Compound  Space group  Case  Theory  Isotropic ¹³C hyperfine coupling a [MHz]  Axial ¹³C hyperfine coupling b (A∥ = a + 2b) [MHz]  Net spin on the atom (in its Voronoi cell) [electrons]
cubic diamond (C)  -  (N_{C}–N_{C}) defect complex, charge +1, spin 1/2, about D3d symmetry, nucleus: C with 4 C at 1.53 to 1.54 Å, 2.92 Å from the atom with the most spin, mean of 6 alike  DD-PBE0 on HSE06 geometries  0.55  0.49  0.000
4H-SiC  P63mc  Sc on Si's site next to interstitial F, 4H polytype, charge +1, spin 1/2, on the quasi-cubic site of Si, about Cs symmetry, nucleus: C with 3 Si at 1.86 to 1.88 Å and 1 Sc at 2.17 Å, with the most spin  DD-PBE0 on HSE06 geometries  55.6  52.0  0.539